DFT results

1. (11-20) KY18Cu5Si6S42 surface (R3): r²SCAN (remark: perhaps lowered by a distortion) γ_surf 0.67 J/m2
2. (311) HfTaSi surface (Fmmm): r²SCAN work function 4.24 eV
3. OsMo17N36 (Cm): r²SCAN crystal density 7.56 g cm⁻³, energy relative to the most stable decomposition products 97 meV/atom, cohesive energy 5.43 eV per atom
4. (113) Cu13Si2 surface (P-1): r²SCAN H2O adsorption energy using the regularized-restored SCAN (r²SCAN) functional -0.34 eV, NH3 adsorption energy using the regularized-restored SCAN (r²SCAN) functional -0.69 eV, E_ads(H2O) − E_ads(NH3) (r2SCAN) 0.353 eV
5. (010) Sc3Bi2Se surface (Fddd): r2SCAN+rVV10 work function 3.72 eV
6. Nd2SnTe (I41/amd): r²SCAN K0 55 GPa
7. half-Heusler ScNiBi: G₀W₀@r2SCAN computed QP gap at the G0W0 level 0.52 eV
8. (110) ordered ZnTe0.25S0.75 surface (P-43m): HSE06, as a correction to r2SCAN+rVV10 HSE06-calculated ionization energy (IE) 6.24 eV, hybrid-functional (HSE06) electron affinity at the most stable facet 3.92 eV
9. Pt2Al3 (P-3m1): r2SCAN+rVV10 G-modulus 87 GPa, modulus of elasticity 223 GPa
10. SrPt4As6 (C2/c): r2SCAN+rVV10 crystal density 10.16 g cm⁻³, energy relative to the most stable decomposition products -26 meV/atom, cohesive energy 4.83 eV per atom
11. Sr5CaO6 (C2/m): r²SCAN elongation ratio of the Wulff shape 1, degree of flatness of the equilibrium particle shape 1.001, largest {hkl} Wulff area fraction 67 %, area-averaged γ of the equilibrium crystal shape (ECS) 0.63 J/m2, 5 nm particle formation energy -2.911 eV per atom, sphericity of the Wulff shape 0.81
12. YRh3As (I4mm): r²SCAN average volume per atom 17.2 A^3/atom
13. (130) TaIrZn surface (Cmcm): RPA, on RPBE's structures RPA adsorption energy of CO -1.40 eV
14. pyrite-type PbO2 (Pa-3): vdW-DF-cx crystal density 10.11 g cm⁻³, energy relative to the most stable decomposition products 19 meV/atom, electronic density of states at the Fermi level N(EF) 0.07 per eV per atom [expt.: PbO2 (plattnerite (tetragonal, C4), P42/mnm): density = 9.643 g/cm³]
15. Cd3In2Te6 (R3): r2SCAN+rVV10 average volume per atom 35.3 A^3/atom
16. AlIrO4 (Cmmm): r²SCAN elongation ratio of the Wulff shape 1.01, degree of flatness of the equilibrium particle shape 1.88, largest {hkl} Wulff area fraction 41 %, area-averaged γ of the equilibrium crystal shape (ECS) 1.453 J/m2, 5 nm particle formation energy -1.711 eV per atom
17. NdBrF2 (P2_1/m): DD-r2SCANH (remark: 4f levels left out) computed band gap 7.10 eV
18. CaMg2N2 (P-3m1): r²SCAN average volume per atom 13.0 A^3/atom
19. ilmenite-type MgSnO3: r2SCAN+rVV10 crystal density 5.67 g cm⁻³, energy relative to the most stable decomposition products 5 meV/atom, cohesive energy 5.14 eV per atom
20. beta-Co, ISPIN = 1: r2SCAN+rVV10 crystal density 9.94 g cm⁻³, cohesive energy 4.51 eV per atom, electronic density of states at the Fermi level N(EF) 1.831 per eV per atom [expt.: Co (fcc, Fm-3m): density = 8.8 g/cm³ (298 K), cohesive energy = 440 kJ/mol (heat of atomization at 298 K)]
21. Ni5Se8 (F-43m), (311) surface, no spin: r2SCAN+rVV10 γ_surf 0.66 J/m2
22. (102) MnFe2Co3 surface (P4/mmm): r²SCAN γ_surf 2.79 J/m2
23. Zr3Ga (Pm-3m), face: (1 1 1): r²SCAN surface energy γ of the (111) face with its energetically favored termination 1.76 J/m2, work function of the most stable (111) termination 4.06 eV
24. orthorhombic Ba2SiO4: r2SCAN+rVV10 magnetic moment per atom 0.00 Bohr magnetons per atom
25. Ga11O15N (P1): r²SCAN magnetic moment per atom 0.00 Bohr magnetons per atom
26. pseudobrookite Sc2TiO5: r²SCAN r2SCAN high-frequency relative permittivity 4.44
27. Ga4NbO8 (C2/m): r²SCAN crystal density 5.56 g cm⁻³, energy relative to the most stable decomposition products 32 meV/atom, cohesive energy 5.34 eV per atom
28. (112) Hf2Al surface (I4/mcm): r²SCAN work function 3.75 eV
29. AgAl5Te8 (P-42m): r2SCAN+rVV10 formation energy -0.48 eV per atom
30. (100) luzonite Ga0.75Al0.25As surface (P-43m): the study of adsorption in HSE06+D4 (starting from r2SCAN's structures) CO adsorption energy (HSE06+D4) -0.27 eV
31. Sc2In2S (R-3m), neutral In vacancy defect: r²SCAN change in net magnetic moment per vacancy 0.64 μ_B
32. ordered Sb2Se0.75S2.25 (P-1), interstitial Cu atom: r2SCAN+rVV10, against HSE06's band edges donor level below the CBM 0.44 eV, acceptor transition level relative to the valence band maximum 1.24 eV, min(ET − EV, EC − ET) for the deepest defect level 0.44 eV